Simulation summary

Hf0.5Zr0.5O2 (polar orthorhombic Pca2₁) doped with Ba on 3.12% of the cation sublattice and charge-balanced by vacancies on 1.56% of O sites, (001) layer, -2% biaxial strain, one quasi-random Zr16Hf15BaO63 structure, lowest polarization-inversion path found with no constraint on the path, 32 formula units by HSE06 on r²SCAN+rVV10 geometries (remark: not checked against measurements) -> ferroelectric switching barrier 31.6 meV per formula unit
Si(100)(2×1) with two H atoms per dimer (one on each Si), etch step (*Si)SiBr3 + Br2(g) → *SiBr + SiBr4(g) (Br2 breaking the last Si-Si back bond; once the site has reacted with 2 HBr), periodic slab with a lateral area of 1.18 nm² by r²SCAN+rVV10 (remark: may include the relief of strain in an etched pit) -> change in zero-point energy from isolated reactants to isolated products 0.02 eV
(101) surface of α-cristobalite SiO2 with 4.9 Q³ silanols/nm², band of the bend of CH bonded to two C and Hf (mixed with the C-C stretch of CH bonded to two C and Hf; umbrella of CH3 bonded to N; the highest in wavenumber of 6 such; 3 modes per cell) at the reacting site before the step O-Hf(C5H5)(NMe2)(OH)* + H2O → O-Hf(C5H5)(OH)2* + HNMe2 (earlier: HfCp(NMe2)3 binds at O-H and loses NMe2 as HNMe2, then H2O replaces the grafted group's NMe2 with OH, releasing HNMe2), lateral cell size 1.6 nm² by DFT (PBEsol) (remark: not checked against measurements; rough, from few k-points) -> per-cell infrared absorption intensity summed over x and y in the surface plane 17 km/mol
reaction SiH3Cl* → SiH3* + Cl* on Si-terminated tetragonal MoSi2(112) precovered with 3.6 (Cp) per nm², simulation cell of 1.65 nm² in the surface plane by RPBE//rev-vdW-DF2 (remark: the barrier may be too high, as the path starts above the reactants' lowest state; the layer rearranges into a higher form than its reference, and a lower one may exist; the search may have missed a lower arrangement of the layer; the reactant is unbound in this method, so this means little) -> E_a from the adsorbed reactant 1.87 eV